When Ba<sub>2</sub>CuTe<sub>3</sub> [Cmcm] (spin polarization neglected) is calculated with r²SCAN, the density is 5.15 g/cm3, the energy of cohesion is 3.86 eV per atom and the electronic DOS g(E<sub>F</sub>) is 0.152 per eV per atom.
We ran r²SCAN on TiIn<sub>2</sub>C [Pmmn] and found that its magnetization M is 0.00 μB/atom.
We ran r²SCAN on FeAuSi<sub>2</sub> [P2<sub>1</sub>] and found that its volume per atom is 13.9 Å^3/atom.
When HfNb2O5 [P-1] is calculated with r²SCAN, the E<sub>f</sub> is -3.00 eV per atom.
When Ga<sub>2</sub>HfTaN<sub>5</sub> [Pna2<sub>1</sub>] is calculated with r²SCAN, the volume per atom is 11.5 Å^3/atom.
When B5C38N5 [Cm] is calculated with r²SCAN, the magnetization M is 0.00 μB/atom.
We ran r²SCAN on Sr2Cu2IrO5 [P2/m] (remark: the magnetic order is undecided) and found that its magnetization M is 0.10 μB/atom.
We ran r2SCAN+U on CaFeScO<sub>4</sub> [P2<sub>1</sub>/c] and found that its volume per atom is 11.2 Å^3/atom.
When TiCaP2O6 [P-3m1] is calculated with r2SCAN+U, the density is 2.81 g/cm3 and the energy relative to competing phases is 334 meV/atom.
When Te2S3 [C2] is calculated with r2SCAN+rVV10, the magnetization M is 0.00 μB/atom.
We ran HSE on Mo<sub>2</sub>OBr<sub>2</sub>Cl<sub>4</sub> [P-1] and found that its calculated energy band gap is 1.57 eV.
When MoRh<sub>8</sub> [C2/m] is calculated with r²SCAN, the E<sub>f</sub> is -0.12 eV per atom.
When Pb<sub>3</sub>Sn<sub>2</sub>GeTe<sub>6</sub> [P3m1] (spin polarization neglected) is calculated with r2SCAN+rVV10, the density is 7.32 g/cm3 and the energy of cohesion is 3.27 eV per atom.
When the BeCdSn<sub>2</sub>As<sub>4</sub> (102) surface [I-42m] is calculated with r2SCAN+rVV10, the ionisation energy is 5.21 eV.
We ran r²SCAN on InTa<sub>3</sub>N<sub>6</sub> [Pbca] and found that its volume per atom is 12.4 Å^3/atom.
When GaTi3O6 [P1] is calculated with r2SCAN+U, the volume per atom is 12.2 Å^3/atom.